Calculations on Hg2HfSe4 [I-4] with RPBE yield a mean electron effective mass of 0.48 electron masses.
With MS2, we obtain for cubic BGaK$_{2}$O$_{4}$ [F$\bar{4}$3m, #216] a mean electron effective mass of 0.43 electron masses.
Experiment gives BaTiO3 (P4mm) an electron mass of 6.5 m_e (n-type). With DFT (PBE), we obtain for tetragonal BaTiO3 [P4mm] (at 2.5 GPa) a mean electron effective mass of 0.63 electron masses.
With RPBE+D3, we obtain for trigonal CdHgTe$_{3}$Zn [P3m1, #156] (remark: doubtful: the gap is so narrow that the bands may be inverted) a mean electron effective mass of 0.03 electron masses.
Calculations on CdPbTe2 [R3m] with DFT (PBEsol) yield a mean electron effective mass of 0.42 electron masses.
With DFT (r2SCAN), we obtain for trigonal zirconium silicate (ZrSiO$_{4}$) [P321, #150] (with the lattice vectors of GeSiO$_{4}$) a mean electron effective mass of 0.60 electron masses.
With r²SCAN+D3(BJ), we obtain for trigonal C$_{5}$Si$_{4}$Sn [P3m1, #156] a mean electron effective mass of 0.34 electron masses.
Calculations on SnGeSi10 [Cm] (-3% biaxial strain in the (100) plane) with DFT (PBE) (remark: doubtful: the gap is so narrow that the bands may be inverted) yield a mean electron effective mass of 0.34 electron masses.